Calculated properties

When IrCo2Pt (C2/m) (+2% biaxial strain in the (001) plane, other dimensions held) is calculated with PBEsol, the net magnetization is 1.07 μB per atom. We ran LAK on cubic double perovskite Sr2MnMoO6 (Fm-3m, cubic) and found that its net magnetization is 0.42 μB per atom. When Hf2Ti2N3 (R3m) is calculated with LDA, the net magnetization is 0.00 μB per atom. We ran PBEsol on Sr2RuNbO6 (P4/mmm, tetragonal) (pressurized to 4.5 GPa) (remark: doubtful) and found that its net magnetization is 0.07 μB per atom. When half-Heusler DyPtBi is calculated with r2SCAN (remark: not the ground state), the net magnetization is 1.63 μB per atom. We ran r2SCAN on BaFe2TiO6 (R3) (on the lattice of BaFe2HfO6) and found that its net magnetization is 0.00 μB per atom. We ran PBE on MnCuZnAl (P4mm) (at 8 GPa) and found that its net magnetization is 0.58 μB per atom. We ran PBE on TaVSe5 (Pm, monoclinic) (pressurized to 1 GPa) and found that its net magnetization is 0.09 μB per atom. We ran PBEsol on MnFePd6 (Fm-3m) (on the lattice of MnFeNi6) and found that its net magnetization is 0.96 μB per atom. We ran optB88-vdW on alpha-FePO4 (remark: not the ground state) and found that its net magnetization is 0.83 μB per atom. When a sheet of VSnSe4 is calculated with PBEsol, the net magnetization is 0.07 μB per atom. We ran vdW-DF-cx on Rb2CuCl4 (Cmce, orthorhombic) (biaxial ε∥ = +2%, (001) plane) and found that its net magnetization is 0.13 μB per atom. We ran r2SCAN on LiBiCr4O8 (Imm2, orthorhombic) and found that its net magnetization is 0.00 μB per atom. When NaMgNdHg (F-43m, cubic) (ε_[001] = -1%, uniaxial) is calculated with r2SCAN (remark: not the ground state), the net magnetization is 1.11 μB per atom. When NiTe (P6_3/mmc, hexagonal) (keeping the TiTe lattice) is calculated with AM05, the net magnetization is 0.00 μB per atom. When LiMnSeTe (Cm, monoclinic) (ε_[100] = +3%, uniaxial) is calculated with PBE, the net magnetization is 0.00 μB per atom.